Computed values

Calculations on O₂ on p(2×2)-O/Ru(0001), 0.25 ML O in hcp hollows (coverage 0.99 per nm², reacted: split into 2 × O (on Ru), 1 O-O bond opened) with rev-vdW-DF2 (remark: not checked against measurements; other products may be lower) yield a reactive adsorption energy from the gas (negative if exothermic) of -4.81 eV.
With r²SCAN+rVV10//rev-vdW-DF2, we obtain for the reaction Mo(N(CH3)2)4(NH2)* → Mo(N(CH3)2)4(NH)* + H* on Mo/N-terminated β-Mo2N(001) (remark: this method puts whole depositions too far uphill; may include the slab's own magnetism) a reaction energy (each species adsorbed separately) of -0.09 eV.
With HSE06, we obtain for oxygen vacancy in amorphous Ga–Zn–O (Ga:Zn = 1:2) (28 electron-trapping sites sampled, Fermi level at the CBM) (remark: a learned potential made the glass; not checked against measurements) a share of sites whose stable charge is 0 of 86 % and a share of sites whose stable charge is +2 of 14 %.
Calculations on tetragonal P42/nmc ZrO₂ with In and Ta substituting 6.25% and 6.25% of the cations, respectively (fully relaxed Zr₂₈In₂Ta₂O₆₄ supercell, one special quasi-random structure) with HSE06 on r²SCAN+rVV10 geometries (remark: not checked against measurements) yield a calculated band gap (counting any defect levels) of 5.48 eV.
With r²SCAN+rVV10, we obtain for wz-AlN:Y (16.7 at.% of cations) with Y in unbroken [0001] columns (unstrained single-domain Al₄₀Y₈N₄₈ supercell) (remark: this method missed its lab check) a piezoelectric constant d33 of 7.4 pm/V, a piezoelectric constant d31 of -3.2 pm/V, a piezoelectric constant d15 of -3.9 pm/V and a piezoelectric constant d33,f of a clamped film (along c) of 5.22 pm/V.
With r²SCAN, we obtain for hexagonal wurtzite Al₀.₆₇Sc₀.₃₃N with 2.08% anion-site As doping (fully relaxed Al₃₂Sc₁₆N₄₇As supercell, one special quasi-random structure) (remark: not checked against measurements) a lattice constant a of 3.284 Å and a lattice constant c of 5.026 Å.
Calculations on an ordered monolayer of the thiol C11H25NS (R-SH → RS* + ½ H2, R = 11-aminoundecyl) on unmodified copper (111) (surface density 4.55 molecules per nm², 1 in each cell) with optB88-vdW on rev-vdW-DF2 geometries (remark: not checked against measurements; without the metal adatoms that real thiolates bind) yield a reaction energy per molecule (from the uncoated surface and the gas, negative if favourable) of -2.47 eV.
With rev-vdW-DF2, we obtain for SiH adsorbed on Mo(110) precovered with 14.3 Si per nm² (1.12 nm² cell) (remark: the surface itself rearranges) a net Bader charge on the adsorbate of -0.12 e, a work function change on adsorption of -0.07 eV and a highest harmonic wavenumber of the adsorbate of 2087 cm-1.
With r²SCAN+rVV10//rev-vdW-DF2, we obtain for the reaction ScHCl₂* + H* → ScCl₂* + H₂* on the Al/Sc-terminated Al₃Sc(111) surface (remark: the same calculation in rev-vdW-DF2 missed its lab check; the saddle is only one stage's, and another may be higher; DFT didn't follow the whole path) an activation barrier from the separately adsorbed reactants of 0.94 eV.
Calculations on vacant O site in amorphous In–Ga–Zn oxide (In:Ga:Zn = 3:2:1) (sample-averaged, EF = CBM, ½O₂ reference) with r²SCAN (remark: a learned potential made the glass; not checked against measurements) yield a lowest formation energy plus long-range migration barrier (charge +2) of 3.11 eV.
Calculations on one He atom in bond-switching model of amorphous SiO₂ at normal density (most favorable site in one cell, center to nearest glass atom 2.93 Å before insertion, shortest contact after insertion 2.94 Å for He–O) with r²SCAN on r²SCAN+rVV10 geometries (remark: not checked against measurements; the glass is a bond-switching model) yield a solution energy (from the free gas, negative if bound) of 0.00 eV.
Calculations on the gas-phase dissociative ionization e⁻ + InMe2(dmp) → InMe2 + dmp⁺ (rearranged) + 2 e⁻ (dmp: 3-dimethylaminopropyl) with PBE0-D3(BJ)//ωB97X-D3(BJ) (remark: not checked against measurements) yield a thermochemical threshold energy at 0 K of 8.12 eV.
Calculations on the reaction SiH4(g) + Cl* → SiH3* + HCl(g) (exchange with a surface group; the two bonds swap partners) at a surface Si atom on Cl-covered Si(110) (1.25 nm² cell) with ωB97M-V//r²SCAN+rVV10 with a CCSD(T) cluster correction (remark: not checked against measurements; includes the strain of a crowded layer) yield an activation barrier (from the adsorbed state) of 3.75 eV, a transition-state energy (relative to the separated reactants) of 3.57 eV, a reverse barrier (from the adsorbed products) of 3.21 eV and an overall barrier (largest rise from any state to a later one, desorption included) of 3.75 eV.
Calculations on the reaction Ga(Me2amd)* + H(Me2amd)(g) → Ga(Me2amd)2* + H* (on O) (Me2amd = N,N'-dimethylacetamidinate) at a top Ga atom (originally bonded to 3 O) on bare beta-Ga₂O₃(010) (1.37 nm^2 surface supercell) with ωB97M-V//r²SCAN+rVV10 (remark: not checked against measurements; a state may be metastable; the surface is metastable, as it has a lower form) yield a reaction energy of the ligand's uptake of -2.55 eV.
Calculations on beta-Nb2N (P-31m) with rev-vdW-DF2 (remark: not checked against measurements) yield a harmonic enthalpy of formation at 298 K (from solid Nb and N2 gas at 1 bar) of -1.032 eV/atom.
With rev-vdW-DF2, we obtain for the sublimation Rh2(C5HF6N2)4(MeCN)2(s) → Rh2(C5HF6N2)4(MeCN)2(g) (C5HF6N2 has SMILES FC(F)(F)c1cc(C(F)(F)F)[n-]n1) (molecular crystal, space group P1̄, Z = 1 in the primitive cell) (remark: this method missed its lab check on differences between like compounds; this functional's sublimation energies depend on the pseudopotentials) a static sublimation energy (no vibrations) of 160.8 kJ/mol, a sublimation enthalpy at 298 K (estimated as the static energy minus 2RT) of 155.8 kJ/mol, an energy to separate the crystal into unrelaxed molecules of 168.8 kJ/mol and an energy change of a free molecule on relaxing from its shape in the crystal of -8.0 kJ/mol.
Calculations on the point defect Ru(Al) in AlN (total spin moment of 0 μB in the +1 charge state and 1 μB in the 0 charge state) with HISS (remark: such barriers missed their lab check, and real ones can be far lower) yield a Marcus capture barrier (electron capture at charge +1) of 2.13 eV, a classical capture barrier from the configuration-coordinate curves (hole capture at charge 0) of 1.64 eV and a Marcus capture barrier (hole capture at charge 0) of 1.40 eV.
With ωB97M-V//ωB97X-D3(BJ), we obtain for the gas-phase dissociative ionization e⁻ + BMe2(OSiH3) → BMe2⁺ + SiH3O + 2 e⁻ (remark: not checked against measurements) a thermochemical threshold energy at 0 K of 12.32 eV.
With harmonic transition-state theory on RPBE//rev-vdW-DF2, we obtain for the decomposition of surface-bound SiH₂CH₃ to surface-bound CH₃ and SiH₂ on silicon-terminated TaSi₂(101̄2) a log10 of the forward rate constant in s⁻¹ (200 °C) of 2.7, a log10 of the forward rate constant in s⁻¹ (300 °C) of 4.5, a log10 of the forward rate constant in s⁻¹ (400 °C) of 5.8 and a log10 of the backward rate constant in s⁻¹ (300 °C, per site at unit coverages) of 5.6.
With r²SCAN+rVV10, we obtain for the reaction Si-N + NH3 → Si-NH2 + H-N of one molecule with one Si-N bond in H-containing amorphous SiBCN (8 at.% H, simulated as Si₂₈B₂₄N₅₄C₈H₁₀) (in the absence of the molecule, at one typical unreacted 1.75 Å bond, where the Si to be attacked has 4 N ligands and the leaving N binds 3 Si at 99° and 125° to that bond) (remark: the glass is a bond-switching model) a Bader charge of the attacked Si of 3.11 e and a Bader charge of the leaving N of -2.32 e.
Calculations on a Zn atom (bonded to 4 O at 1.92 to 2.01 Å) in a-InGaZnO (In:Ga:Zn = 3:1:1) (no defects, quench #4) with HSE06 on r²SCAN geometries (remark: such values missed their lab check; a learned potential made the glass) yield a quadrupole coupling C_Q of ⁶⁷Zn of -19.0 MHz.
With transition-state theory with Eckart tunneling on ωB97M-V//ωB97X-D3(BJ), we obtain for the gas-phase reaction Si(CH3)3(N(CH3)2) + SiF(OSiH3)3 → SiF(CH3)3 + Si(OSiH3)3(N(CH3)2) (second reactant: a molecular model of a fluoride; surface modeled: silica) (remark: not checked against measurements) a log10 of the reaction probability per collision (100 °C, high-pressure limit) of -18.8, a log10 of the reaction probability per collision (200 °C, high-pressure limit) of -16.7, a log10 of the reaction probability per collision (300 °C, high-pressure limit) of -15.2 and a log10 of the reaction probability per collision (400 °C, high-pressure limit) of -14.1.
With ωB97M-V//r²SCAN+rVV10, we obtain for the reaction Sc(HCOO)* + HCOOH(g) → Sc(HCOO)2* + H* (on O) at a top Sc atom (originally bonded to 5 O) on bare bixbyite Sc2O3(111) (1.67 nm² cell) (remark: not checked against measurements; a state may be metastable) a reaction energy of the ligand's uptake of -1.51 eV.
With RPBE//r²SCAN+rVV10, we obtain for the reaction H(g) → H(surface) on originally adsorbate-free Ge(100) with buckled dimer rows in p(2×2) order, with 6.3 H nm⁻² added by adsorption (1.28 nm^2 surface supercell) (remark: r2SCAN+rVV10 missed its lab check on metals) a mean reaction energy (from zero up to this coverage) of -2.67 eV.